Formula  Symmetry  System  Functional  Remark  Result
ZrZnGa2  P4/mmm  -  WC  -  DOS near EF (about ±0.4 eV) 0.259 states/eV per atom
tin germanide SnGe11  C222  Pb at the Sn position (PbSn), 1 in 4  r2SCAN+SOC  -  DOS near EF (about ±0.4 eV) 0.029 states/eV per atom
Hf-Co-Ni compound HfCoNi4  F-43m  -  DFT-LDA  -  DOS near EF (about ±0.4 eV) 1.397 states/eV per atom; spin polarisation near the Fermi level -49.29 %; largest local spin magnetic moment μ_spin 1.437 μB
N2SiSnTi4  P-6m2  B at the N position (BN), 1 in 8  HSE06 hybrid DFT  -  DOS near EF (about ±0.4 eV) 0.403 states/eV per atom
NaPt3O4  Pm-3n  -  r2SCAN+D3(BJ)-ATM  -  DOS near EF (about ±0.4 eV) 0.174 states/eV per atom
titanium tantalum tungsten nitride TiTa2WN4  P3m1  Sb at the Ta position (SbTa) (site 2 of 2), 25% Sb  rMS-RPBEl  -  DOS near EF (about ±0.4 eV) 0.281 states/eV per atom
titanium tungsten nitride Ti2W2N3  I4/mmm  neutral W vacancy (VW), 35-atom cell  r2SCAN meta-GGA  -  DOS near EF (about ±0.4 eV) 0.383 states/eV per atom
Ba-Ir-Pd-In compound BaIrPdIn2  P4/nmm  -  rev-vdW-DF2  -  DOS near EF (about ±0.4 eV) 0.559 states/eV per atom
Rh-Au-Cu compound RhAuCu4  F-43m  -  OFR2  -  DOS near EF (about ±0.4 eV) 0.474 states/eV per atom
TaNbCo4  P-6m2  neutral Ta vacancy, 36-atom cell  r2SCAN meta-GGA  -  DOS near EF (about ±0.4 eV) 1.125 states/eV per atom; spin polarisation near the Fermi level -20.00 %; net spin magnetization integrated over the cell 41.29 μB; largest local spin magnetic moment μ_spin 1.786 μB
Co-Pd-Ni compound Co2PdNi  P-6m2  Ga at the Ni position (GaNi), 12.5% Ga  r2SCAN meta-GGA  -  DOS near EF (about ±0.4 eV) 0.891 states/eV per atom; spin polarisation near the Fermi level -64.52 %; net spin magnetization integrated over the cell 36.67 μB; largest local spin magnetic moment μ_spin 2.090 μB
Th-Pd-In compound Th2Pd2In  P4/mbm  Mg at the In position (MgIn), 1 in 6  GGA-PBEsol  -  DOS near EF (about ±0.4 eV) 0.728 states/eV per atom
barium copper oxide Ba2CuO3  Immm  N at the O position (NO) (next to 1 Cu), 16.7% N  optB88-vdW+U  -  DOS near EF (about ±0.4 eV) 0.294 states/eV per atom
SrCaMg8Ge6  I4/mmm  -  rev-vdW-DF2  -  DOS near EF (about ±0.4 eV) 0.178 states/eV per atom
AsHfPZr  P-3m1  Ti at the Hf position (TiHf), 1 in 8  MS-PBEl  -  DOS near EF (about ±0.4 eV) 0.276 states/eV per atom
Ge3Hf2Ni2Si  Pm  -  GGA-PBEsol  -  DOS near EF (about ±0.4 eV) 0.308 states/eV per atom; alloy formation enthalpy from the Cmcm parent compounds HfNiSi2 and HfNiGe2 8.700 meV per atom
C2N2Nb3Ti  R3m  -  HSE06 hybrid DFT  -  DOS near EF (about ±0.4 eV) 0.250 states/eV per atom
Ru-Pt-Ni-Al compound Ru2PtNiAl4  P4mm  -  HSE06 hybrid DFT  -  DOS near EF (about ±0.4 eV) 0.242 states/eV per atom
lanthanum manganese rhodium germanide La2MnRh4Ge3  P-4m2  -  GGA-PBEsol  not the ground state  DOS near EF (about ±0.4 eV) 0.644 states/eV per atom; spin polarisation near the Fermi level -7.77 %; largest local spin magnetic moment μ_spin 3.431 μB
Mg-Ir-Zn compound Mg3IrZn8  Cm  -  r2SCAN+SOC  -  DOS near EF (about ±0.4 eV) 0.213 states/eV per atom
Hf5S2Se6Te2  P3m1  P at the Te position (PTe) (site 1 of 2), 1 in 6  rev-vdW-DF2  -  DOS near EF (about ±0.4 eV) 0.162 states/eV per atom
Pd-Ga-Al compound Pd4GaAl3  R3  -  vdW-DF3-opt2  -  DOS near EF (about ±0.4 eV) 0.274 states/eV per atom
titanium niobium germanide TiNb2Ge6  C222  -  optB86b-vdW  -  DOS near EF (about ±0.4 eV) 0.334 states/eV per atom
Ag2Cu3Al5  Cm  Pt substituting for Ag (12-fold site), 16.7% Pt  GGA-PBEsol  -  DOS near EF (about ±0.4 eV) 0.212 states/eV per atom